{"compound": "bare anatase TiO2(101)", "system": "surface Ti atom (bonded to 5 O, and to Cl of the adsorbate; 0.8 Å below the adsorbate-free surface's top heavy atom; one of 2 alike) beside intact adsorbed SiH2Cl2, coverage 0.86 per nm²", "method": "HSE06 ΔSCF on r2SCAN+rVV10 geometries", "remark": "its lab check passed, but had no case like this; at best metastable, as a reacted form is lower; less sure for a transition metal in a compound", "XPS chemical shift of Ti 2p3/2 from the substrate component [eV]": -0.17}
{"compound": "bare TiN(100) surface", "system": "surface Ti atom (bonded to 5 N, and to N of the adsorbate; level with the adsorbate-free surface's top heavy atom; one of 2 alike) beside the adsorbed product of the step Zr(NMe2)4 → Zr(NMe2)3* + NMe2*, θ = 0.86 nm⁻²", "method": "r2SCAN ΔSCF on r2SCAN+rVV10 geometries", "remark": "its lab check passed, but had no case like this; the program warned about the relaxation's electronic state; the product may have lower forms", "XPS chemical shift of Ti 2p3/2 from the substrate component [eV]": -0.01, "initial-state contribution to the Ti 2p3/2 core-level shift relative to the substrate peak [eV]": 0.00, "final-state contribution to the Ti 2p3/2 core-level shift relative to the substrate peak [eV]": -0.01}